DFT results

[DFT (r2SCAN)] SbB₂O₂F₅ in P1̄, triclinic: shear elastic modulus = 8 GPa, E-modulus = 21 GPa
[r2SCAN+rVV10] LiMg₂BiTe in R3m, rhombohedral: shear elastic modulus = 17 GPa, E-modulus = 44 GPa
[DFT (r2SCAN)] Si₂CNF in P3m1, trigonal: shear elastic modulus = 49 GPa, E-modulus = 122 GPa
[DFT (r2SCAN)] eta-Mo₃Mn₃C: shear elastic modulus = 125 GPa, E-modulus = 305 GPa
[DFT (r2SCAN)] AlSbF₈ in C2/c, monoclinic: shear elastic modulus = 12 GPa, E-modulus = 33 GPa
[DFT (r2SCAN)] ZrV₂H in C2, monoclinic: shear elastic modulus = 36 GPa, E-modulus = 99 GPa
[r2SCAN+rVV10] PbSnSe2 in R-3m: shear elastic modulus = 32 GPa, E-modulus = 80 GPa
[DFT (r2SCAN)] ScRhP in Pnma: shear elastic modulus = 94 GPa, E-modulus = 240 GPa